First-principles data

## Mg-Pd-Au-Zn compound MgPdAuZn in Pmmm
r2SCAN meta-GGA results
Im ε<sub>inter</sub> at ħω = 0.5 eV: 63
Im ε<sub>inter</sub> at ħω = 0.75 eV: 24
Im ε<sub>inter</sub> at ħω = 1 eV: 12
Im ε<sub>inter</sub> at ħω = 1.25 eV: 6.1
Im ε<sub>inter</sub> at ħω = 1.5 eV: 4.0
Im ε<sub>inter</sub> at ħω = 2 eV: 9.1

## La-Pt-Ga compound La<sub>2</sub>Pt<sub>2</sub>Ga in Cmmm
r2SCAN meta-GGA results
density of states at the Fermi level: 0.62 per eV per atom

## palladium platinum silicide (Pd<sub>2</sub>PtSi) in Fmmm
r2SCAN meta-GGA results
Im ε<sub>inter</sub> at ħω = 0.5 eV: 56
Im ε<sub>inter</sub> at ħω = 0.75 eV: 49
Im ε<sub>inter</sub> at ħω = 1 eV: 44
Im ε<sub>inter</sub> at ħω = 1.25 eV: 34
Im ε<sub>inter</sub> at ħω = 1.5 eV: 30
Im ε<sub>inter</sub> at ħω = 2 eV: 28

## Sc-Mg-Al compound ScMgAl in P6<sub>3</sub>/mmc
r2SCAN meta-GGA results
shortest Sc–Al distance: 2.80 Å
shortest Mg–Mg distance: 2.95 Å